Calculated properties

Ti2NiAl5 (P2) | PBEsol | shortest Ti–X distance (X in the first shell) 2.655 angstrom | longest center-to-vertex distance in the Ti coordination polyhedron 2.880 angstrom
monoclinic TiV₂NbO₈ (Pm, no. 6), strained +6.75% in shear between [010] and [100] | PBE (remark: doubtful: the cells may differ in a second way, such as a distortion that only some of them made, so their differences needn't come from the stated change) | shortest Ti–X distance (X in the first shell) 1.878 angstrom | longest center-to-vertex distance in the Ti coordination polyhedron 1.977 angstrom
NbTi3O8 (C2/m) | PBEsol | shortest Ti–X distance (X in the first shell) 1.958 angstrom | longest center-to-vertex distance in the Ti coordination polyhedron 1.996 angstrom
monoclinic TiSiN₂O (Cc, no. 9) | PBEsol | shortest Ti–X distance (X in the first shell) 1.810 angstrom | longest center-to-vertex distance in the Ti coordination polyhedron 1.925 angstrom